Computed values

At the ωB97M-V/C-PCM//B3LYP-D4 level, the aqueous oxidation of the Si-Ge bond of Si(OH)3-GeH3 (a cluster model of SiGe) by H2O2 with HF (3 further explicit waters, etchant at 1 mol/L, its parts already together, multistep oxidation) (remark: this method missed its lab check; in ωB97M-V/SMD it lies below a neighboring minimum, so is no barrier from that side) shows a first transition-state free energy with respect to infinitely separated reactants (silicon–oxygen bond formation and hydrogen transfer, 25 °C) of 74.2 kJ mol⁻¹.
At the PBEsol on r²SCAN geometries level, substitutional silicon on an niobium site in a-NbN (mean of the per-site values) (remark: not checked against measurements; a learned potential made the glass; some hops end in hardly any well; sites were chosen for an easy hop of the host's atom) shows a barrier to jump into a neighbouring Nb vacancy of 1.24 eV.
According to G₀W₀@r²SCAN + r²SCAN+rVV10 relaxation energies, a Br-on-S substitution (BrS) in rhombohedral MoS2 (at the 3a Wyckoff position with 3 Mo nearest neighbours, average distance 2.40 Å) (remark: not converged with the cell's size; not checked against measurements) has a trap level E_t − E_v (+/0) of 0.89 eV.
According to DD-RSH-CAM, a Re-on-Al substitution (ReAl) in ScAl7N8 (Cm) (ordered alloy, Wyckoff position 2a, coordinated by 4 N at an average distance of 1.91 Å) (remark: a charge may not be stable) has a lowest stable charge state q of -3 e.
At the r²SCAN+rVV10 level, a shorted capacitor of wurtzite Al0.67Sc0.33N (0001) between Mo(110) electrodes (8 cation planes thick, ordered alloy with zigzag chains of the rarer cation, at +2% biaxial strain, bcc Mo strained to fit the film, abrupt single-domain model, at the interface that the polarization points toward) (remark: not checked against measurements; the electrode is strained by up to 5.7%) shows an interfacial separation (outermost film cations to first electrode plane) of 2.53 Å, a first-layer buckling of the electrode of 0.40 Å, a net Bader charge on the half of the electrode adjacent to the interface of -2.80 e/nm², a mean Bader charge on the outermost nitrogen atoms of the film of -2.21 e and a largest outward offset of the film's N from its terminal cation layer of -0.31 Å.
According to HSE06 hybrid DFT, the C-Cl pair (CSi–ClC) in 4H-SiC (4H polytype, charge +2, spin 1/2, on the hexagonal site of Si and the quasi-cubic site of C, about Cs symmetry, nucleus: C with 4 Si at 1.88 to 1.89 Å, 4.35 Å from the atom with the most spin, mean of 2 alike) has an isotropic ¹³C hyperfine coupling constant of 21.8 MHz, an anisotropic ¹³C HFC A_aniso (A∥ = A_iso + 2A_aniso) of 1.53 MHz, a Voronoi spin population of the atom of 0.017 electrons, a spin-up minus spin-down s occupation in the atom's PAW sphere of 0.004 electrons and a net p-electron spin within the atom's projector augmented-wave sphere of 0.008 electrons.
According to rev-vdW-DF2, SiF3 adsorbed on Si-terminated MnP-type RhSi(011) (axes b < a < c) precovered with 15.2 Si per nm² (surface cell area 1.58 nm²) (remark: this method missed its lab check on clean surfaces) has an energy of formation from HF(g), SiH4(g) and H2(g) of -4.52 eV and an adsorption energy penalty vs. the clean surface (positive = weaker binding) of 0.28 eV.
At the harmonic transition-state theory on r²SCAN+rVV10//rev-vdW-DF2 level, Ir(CH2CHCH2)(CO)3* dissociation to Ir(CO)3* + CH2CHCH2* on CH2CHCH2-precovered Ir(111) (3.1 CH2CHCH2 nm⁻²) (surface cell area 1.61 nm²) (remark: the same calculation in rev-vdW-DF2 missed its lab check on clean surfaces' barriers; a bond is so stretched that an adsorbate may be little more than its pieces; a ligand is bound by another atom than usual; the barrier may be far too high, as the path may not begin at the reactant's lowest pose; may be too fast, as any rise to the separated fragments isn't counted) shows a log₁₀ of the forward rate constant k_f (s⁻¹) at 200 °C of 4.9, a log₁₀ of the forward rate constant k_f (s⁻¹) at 300 °C of 6.5 and a log₁₀ of the forward rate constant k_f (s⁻¹) at 400 °C of 7.6.
At the transition-state theory with Eckart tunneling on PBE0-D3(BJ)//ωB97X-D3(BJ) level, the gas-phase protolysis WBr3Cl2 + HCl → WBr2Cl3 + HBr (remark: the same calculation in ωB97M-V missed its lab check on rates; strong spin-orbit coupling is left out) shows a base-10 logarithm of the limiting high-pressure rate constant k_∞ in cm³ molecule⁻¹ s⁻¹ at 100 °C of -14.6, a base-10 logarithm of the limiting high-pressure rate constant k_∞ in cm³ molecule⁻¹ s⁻¹ at 200 °C of -14.4, a base-10 logarithm of the limiting high-pressure rate constant k_∞ in cm³ molecule⁻¹ s⁻¹ at 300 °C of -14.3 and a base-10 logarithm of the limiting high-pressure rate constant k_∞ in cm³ molecule⁻¹ s⁻¹ at 400 °C of -14.1.
At the r2SCAN meta-GGA level, an ordered alloy with Ag on 1 of 16 Ru sites in Ru (P63/mmc) (neutral Ru15Ag cell of symmetry P-6m2, in tension along [0001], other stresses relaxed) (remark: run without spin, though a magnetic state lies lower at the highest stress) shows a length of the most stretched Ru–Ru bond at 10% tensile strain of 2.944 Å, a length of the most stretched Ru–Ru bond at 12.5% tensile strain of 3.042 Å, a length of the most stretched Ru–Ru bond at 15% tensile strain of 3.130 Å, a length of the most stretched Ru–Ru bond at 17.5% tensile strain of 3.205 Å and a length of the most stretched Ru–Ru bond at 20% tensile strain of 3.290 Å.
At the RPBE on r²SCAN geometries level, vacancy-assisted vanadium migration in TiSi2 (Cmcm) (Ti-site substitution plus Ti vacancy, a < c < b cell convention) (remark: not checked against measurements; an upper bound; activation energies built on it missed their lab check) shows an E_m along [001] of 4.53 eV, an upper limit of the migration energy within the (010) plane of 5.11 eV, an upper bound on the 3D migration barrier of 6.07 eV and a highest saddle-point energy for solute jumps, relative to the most stable solute–vacancy pair of 4.36 eV.
According to HISS, (V_O + H) near the interface of amorphous SiO2 with overlying monoclinic HfO2(001) (in the amorphous SiO2, 2.0 Å away from interface 1) (remark: one site in one model; a nearby site is lower; a lower state of another sort isn't counted; includes a wider rearrangement of the stack; not checked against measurements) has a H binding energy at fixed charge state q = 0 (free-atom reference, positive = bound) of 1.89 eV and a binding energy (positive if bound) relative to a free H atom (Fermi level at the CBM of monoclinic HfO2) of 4.03 eV.
According to HSE06 ΔSCF on r²SCAN+rVV10 geometries, a Ta atom (in Cl4Ta; bonded to 4 Cl, and to 2 O of the surface) of the adsorbed product of the step O-H* + TaCl5 → O-TaCl4* + HCl on a-HfO2 (6.7 OH/nm²) (surface coverage 0.84 nm⁻²) (remark: its lab check passed, but had no case like this; one small patch, and a learned potential made the glass; its calibration, in a metal, may not carry over; the product may have lower forms; less sure for a transition metal in a compound) has a Ta 4f7/2 binding energy (referenced to the vacuum level of the adsorbate-free surface, calibrated to one measured line) of 31.25 eV.
According to r²SCAN+rVV10, Hf(NMe2)4 adsorbed on hydroxylated monoclinic ZrO2(001), with 7.5 bridging OH per nm² (molecular adsorption, coverage 0.93 nm⁻²) (remark: at best metastable, as a reacted form is lower in r2SCAN+rVV10) has a deformation energy of the surface of 1.61 eV, an adsorbate deformation energy of 2.70 eV, an interaction energy between the deformed adsorbate and the deformed surface of -6.57 eV and a non-local van der Waals contribution to the adsorption energy of -1.20 eV.
According to HSE06-D3(BJ) on r²SCAN+rVV10 geometries, a bilayer of MoSiGeN4 (N-Ge-N-Mo-N-Si-N from the bottom) on WSi2N4 in AbBcBbA CbBaBbC stacking (registry given bottom first, anions in caps, strained to a shared lattice constant a) (remark: not checked against measurements; sensitive to the layer spacing, which this method didn't relax) has an energy relative to the AbBcBbA BaAcAaB stacking of 55.51 meV per unit cell.
At the all-electron r²SCAN ΔSCF on r²SCAN+rVV10 geometries level, a Br atom (bonded to Sn; one of 4 alike) of gaseous tin tetrabromide (SnBr4) (molecule in vacuo) shows a Br 3d5/2 core-level shift (CLS) from the line of Br bound to H in gas-phase HBr of -1.06 eV.
At the r²SCAN with a full core hole level, an O atom (neighbours Ga at 1.82 Å (which has 4 O), In at 2.07 Å (5 O), In at 2.19 Å (6 O)) in amorphous 5:1:3 indium-gallium-zinc oxide (defect-free, melt-quenched sample 5, broadened by 1 eV, energy scale aligned to the experimental peak of ZnO) (remark: such values missed their lab check; a learned potential made the glass) shows an O K-edge XANES onset energy at σ = 0.25 Mb of 531.99 eV, a centroid energy of the O K-edge absorption spectrum between 528 and 548 eV of 538.84 eV, an O K-edge XAS peak position (1st of 4 peaks) of 533.9 eV, a hν at the 2nd of 4 O K-edge absorption maxima of 536.9 eV, an energy of the 3rd of 4 peaks in the O K-edge XAS spectrum of 539.8 eV and an E_peak (O K-edge XAS, peak 4 of 4) of 543.4 eV.
At the r2SCAN meta-GGA level, the zinc vacancy at the mixed (a+c) threading dislocation in ZnO (P63mc) (b = 1/3⟨11-23⟩, line direction [0001], slip plane (1-100), lowest-energy core found, one defect every 10.4 Å along the line) (remark: not checked against measurements) shows a Fermi level above the bulk VBM at which the defect at the core changes between charge states 0 and -1 of 0.54 eV, a Fermi level above the bulk VBM at which the defect at the core changes between charge states -1 and -2 of 0.80 eV, a bulk defect level (0/-1) above E_v of 0.21 eV and a bulk defect level (-1/-2) above E_v of 0.54 eV.
At the r²SCAN molecular dynamics level, one impact of a neutral 25 eV Ar atom on clean amorphous Al2O3 surface (θ_i = 0°, aim point 0.1 Å off the centre of the largest gap between the top atoms, impact parameters 0.60 Å to O (1.6 Å below the top) and 1.78 Å to Al (1.7 Å below the top), T = 0 K) (remark: the total energy wasn't well conserved; one trajectory, not a mean; a learned potential made the glass) shows a max. recoil KE of any Al slab atom of 1.75 eV and a max. recoil KE of any O slab atom of 8.40 eV.
At the r2SCAN meta-GGA level, a Ga atom (with a share of the trapped electrons; neighbours O at 1.82, 1.85 and 1.88 Å; nearest metal In at 2.69 Å; 4.02 Å from the defect) at interstitial H (charge -1; as a hydroxyl; nearest metals In at 2.6 Å, In at 2.6 Å, In at 2.8 Å, In at 2.9 Å and Zn at 2.9 Å) in amorphous In-Ga-Zn oxide (In:Ga:Zn = 10:1:1) (remark: such values missed their lab check; a learned potential made the glass; metals trap two of the electrons, and in HSE06 such forms are almost never as stable as charge +1; includes a lasting rearrangement of the glass) shows a ⁷¹Ga quadrupole coupling C_Q (eQV_zz/h) of 15.4 MHz and an asymmetry η_Q of the quadrupole coupling tensor of 0.29.
At the r2SCAN meta-GGA level, the oxygen vacancy near the interface between Al2O3 and In-terminated InP(001) (1.1 Å into the amorphous Al2O3 from interface 1, the upper cation-terminated (001) face of InP against Al2O3, total charge +1, reaction: H in the O vacancy → the vacancy + H on a nearby anion) (remark: one path at one site in one model; not checked against measurements) shows an activation energy of the forward reaction of 1.37 eV.
According to rev-vdW-DF2, adsorbed Si2H6 on the Si-terminated (111) surface of NiSi2 at a preadsorbed Si coverage of 15.6 atoms nm⁻² (surface cell area 1.15 nm²) has an intra-adsorbate Si–H bond length of 1.50 Å and a silicon–silicon bond length in the adsorbate of 2.36 Å.
At the r²SCAN+rVV10 level, a bilayer of MoSiGeN4 (N-Si-N-Mo-N-Ge-N from the bottom) on MoSiGeN4 (N-Ge-N-Mo-N-Si-N from the bottom) sliding from AbBcBbA BcCaCcB to AbBcBbA CaAbAaC stacking (registry given bottom first, anions in caps) (remark: not checked against measurements) shows a lattice constant (fixed at the monolayer value) of 2.942 Å, a magnitude of the electrostatic potential step across a lone MoSiGeN4 layer on this lattice of 0.527 V, a change in the vacuum-to-vacuum electric potential difference, top minus bottom of -326.5 mV, a 2D switchable OOP polarization (half the absolute change in dipole moment per area) of 1.446 pC/m, an E_b of 26.61 meV Å⁻² and a sliding activation barrier E_a of 14.34 meV per unit cell.
According to r2SCAN meta-GGA, a Ga atom (bonded to 4 O; 3.97 Å from the defect) at an O vacancy (charge +2; the missing O was bonded to 2 In and 1 Ga; nearest metals In at 1.9 Å, In at 2.3 Å, Ga at 2.6 Å, Ga at 3.1 Å and In at 3.2 Å) in amorphous In-Ga oxide (In:Ga = 1:1) (remark: such values missed their lab check; a learned potential made the glass) has a ⁷¹Ga quadrupole coupling C_Q (eQV_zz/h) of 21.7 MHz and an asymmetry η_Q of the quadrupole coupling tensor of 0.16.